Computed values

Crystal, Space group, System, Functional, Result, measured
Ag2AlBSe4, I-4, -, r2SCAN meta-GGA, density 5.41 g cm⁻³; formation energy with respect to competing phases 37 meV atom⁻¹; cohesive energy (E_coh) 3.63 eV per atom, -
NOCl, P21/c, -, optB86b-vdW, density 1.93 g cm⁻³; formation energy with respect to competing phases 117 meV atom⁻¹, -
Mo5Mn, P4/mmm, -, r2SCAN meta-GGA, density 9.70 g cm⁻³; formation energy with respect to competing phases 71 meV atom⁻¹; cohesive energy (E_coh) 5.16 eV per atom; density of states at the Fermi level 0.64 per eV per atom, -
Sr2Mn3O8, C2/m, -, r2SCAN meta-GGA, density 4.81 g cm⁻³; formation energy with respect to competing phases 24 meV atom⁻¹; cohesive energy (E_coh) 5.24 eV per atom, -
Te3Se, C2/m, -, r²SCAN+rVV10, density 6.48 g cm⁻³; formation energy with respect to competing phases 98 meV atom⁻¹; cohesive energy (E_coh) 2.47 eV per atom; density of states at the Fermi level 0.51 per eV per atom, -
Mn2Ge3O8, P4332, -, r²SCAN+U, density 5.13 g cm⁻³; formation energy with respect to competing phases 18 meV atom⁻¹, -
Cs2GeCl6, Fm-3m, -, rev-vdW-DF2, density 3.45 g cm⁻³; formation energy with respect to competing phases -66 meV atom⁻¹, "density = 3.45 g/cm³ ((NH4)2PtCl6 type, single crystal)"
CuCdF4, I4/mcm, -, r²SCAN+U, density 5.73 g cm⁻³; formation energy with respect to competing phases -9 meV atom⁻¹, -
B2 PtAl, Pm-3m, -, r2SCAN meta-GGA, density 12.79 g cm⁻³; formation energy with respect to competing phases 126 meV atom⁻¹; cohesive energy (E_coh) 5.62 eV per atom; density of states at the Fermi level 0.31 per eV per atom, PtAl (P213): density = 12.8 g/cm³ (X-ray)
Bi4Ta2O11, P-1, -, r²SCAN+rVV10, density 9.40 g cm⁻³; formation energy with respect to competing phases -3 meV atom⁻¹; cohesive energy (E_coh) 5.58 eV per atom, Bi4Ta2O11 (phase not stated): density = 9.306 g/cm³ (from XRD lattice parameters)
SrGe2, I41/amd, no spin, r2SCAN meta-GGA, density 5.07 g cm⁻³; cohesive energy (E_coh) 3.72 eV per atom; density of states at the Fermi level 0.363 per eV per atom, -
Ag2W2O7, P-1, -, r2SCAN meta-GGA, density 7.68 g cm⁻³; formation energy with respect to competing phases -7 meV atom⁻¹; cohesive energy (E_coh) 5.52 eV per atom, -
SiS2, P21/c, -, vdW-DF-cx, density 2.26 g cm⁻³; formation energy with respect to competing phases -416 meV atom⁻¹, "SiS2 (orthorhombic, Ibam): density = 2.02 g/cm³"
Cs2RuO4, Pnma, -, r2SCAN meta-GGA, density 4.51 g cm⁻³; cohesive energy (E_coh) 4.21 eV per atom, -
SrCu2GeS4, P3221, -, r²SCAN+rVV10, density 4.23 g cm⁻³; formation energy with respect to competing phases -7 meV atom⁻¹; cohesive energy (E_coh) 4.27 eV per atom, "SrCu2GeS4 (trigonal): density = 4.12 g/cm³ (from lattice parameters, X-ray)"
NiVO4, C2/c, -, r2SCAN meta-GGA, density 4.35 g cm⁻³; formation energy with respect to competing phases 61 meV atom⁻¹; cohesive energy (E_coh) 5.30 eV per atom, -
Pr3Pt8Ga3, Immm, -, r2SCAN meta-GGA, density 13.37 g cm⁻³; formation energy with respect to competing phases 132 meV atom⁻¹; density of states at the Fermi level 0.52 per eV per atom, -
RuTa2O7F, Cmmm, -, r2SCAN meta-GGA, density 7.66 g cm⁻³; formation energy with respect to competing phases 15 meV atom⁻¹; cohesive energy (E_coh) 6.40 eV per atom, -
ordered Mg0.75Hg0.25Se, P-43m, -, r²SCAN+rVV10, density 4.58 g cm⁻³; formation energy with respect to competing phases 31 meV atom⁻¹; cohesive energy (E_coh) 3.26 eV per atom, -
BaLa2Sc2O7, P42/mnm, -, r2SCAN meta-GGA, density 5.85 g cm⁻³; formation energy with respect to competing phases -25 meV atom⁻¹; cohesive energy (E_coh) 6.84 eV per atom, -
ScFeB4, Pbam, -, r2SCAN meta-GGA, density 4.66 g cm⁻³; formation energy with respect to competing phases -21 meV atom⁻¹; cohesive energy (E_coh) 6.21 eV per atom; density of states at the Fermi level 0.25 per eV per atom, -
Ac2GeO5, Pnma, -, r2SCAN meta-GGA, density 9.22 g cm⁻³; formation energy with respect to competing phases 102 meV atom⁻¹; cohesive energy (E_coh) 6.16 eV per atom, -
YbF2, Fm-3m, -, r2SCAN meta-GGA, density 8.22 g cm⁻³; formation energy with respect to competing phases -358 meV atom⁻¹; cohesive energy (E_coh) 5.29 eV per atom, density = 7.985 g/cm³ (293 K)
NbMo5, Cmmm, -, rev-vdW-DF2, density 9.95 g cm⁻³; formation energy with respect to competing phases 2 meV atom⁻¹; density of states at the Fermi level 0.54 per eV per atom, -
MgCo4Zn, F-43m, -, r2SCAN meta-GGA, density 7.10 g cm⁻³; formation energy with respect to competing phases 112 meV atom⁻¹; cohesive energy (E_coh) 3.61 eV per atom; density of states at the Fermi level 0.70 per eV per atom, -
ScCoSi, Pnma, -, r2SCAN meta-GGA, density 5.03 g cm⁻³; formation energy with respect to competing phases -58 meV atom⁻¹; cohesive energy (E_coh) 5.25 eV per atom; density of states at the Fermi level 0.32 per eV per atom, -
B1 MnO, -, -, r2SCAN meta-GGA, density 5.48 g cm⁻³; cohesive energy (E_coh) 4.91 eV per atom, "density = 5.36 g/cm³ (manganosite), cohesive energy = 4.75 eV per atom (rock-salt)"
Sr2CdAs2, Cmc21, -, r2SCAN meta-GGA, density 5.01 g cm⁻³; formation energy with respect to competing phases -77 meV atom⁻¹; cohesive energy (E_coh) 3.23 eV per atom, -
PaHfCo2, P21/m, -, r2SCAN meta-GGA, density 13.01 g cm⁻³; formation energy with respect to competing phases 4 meV atom⁻¹; cohesive energy (E_coh) 5.85 eV per atom; density of states at the Fermi level 0.49 per eV per atom, -
Rb2Cr2O7, C2/c, -, r2SCAN meta-GGA, density 3.29 g cm⁻³; formation energy with respect to competing phases -30 meV atom⁻¹; cohesive energy (E_coh) 4.61 eV per atom, "Rb2Cr2O7 (triclinic, P-1): density = 3.25 g/cm³ (single crystal, X-ray density, X-ray diffraction)"
Zr4FeCo, I422, -, r2SCAN meta-GGA, density 7.08 g cm⁻³; formation energy with respect to competing phases 81 meV atom⁻¹; cohesive energy (E_coh) 5.43 eV per atom; density of states at the Fermi level 0.75 per eV per atom, -
ScNb2O6, P21/c, -, r2SCAN meta-GGA, density 5.08 g cm⁻³; formation energy with respect to competing phases 46 meV atom⁻¹; cohesive energy (E_coh) 6.90 eV per atom; density of states at the Fermi level 0.33 per eV per atom, -